With HSE06, we obtain for a regular bond between Si and O near the interface of HfO$_{2}$/SiO$_{2}$ on Si$_{0.75}$Ge$_{0.25}$(001) under strain to Si (1.7 Å into the amorphous SiO2 from interface 1, the upper (001) face of Si0.75Ge0.25 against SiO2, total charge 0, reaction: among the atoms of Si-O + H2O, a step that breaks Hf-O and O-H and forms O-H and Si-O) (remark: one path at one site in one model; a more direct path may be much lower; an end point may not be fully relaxed; not checked against measurements) an apparent activation energy relative to the separated neutral site and gas-phase H$_{2}$O of 1.53 eV.
Calculations on V_O near the SiO$_{2}$/Si$_{0.5}$Ge$_{0.5}$(001) interface, Si$_{0.5}$Ge$_{0.5}$ strained to Si (0.9 Å into the Si0.5Ge0.5 from interface 1, total charge 0, reaction: Si-Si + H2O → Si-OH + H-Si) with r2SCAN+rVV10 (remark: one path at one site in one model; the bonds that change differ from those named; not checked against measurements) yield an apparent activation energy relative to the separated neutral site and gas-phase H$_{2}$O of 0.00 eV and a final-state energy relative to the isolated neutral site and gas-phase H$_{2}$O of -1.49 eV.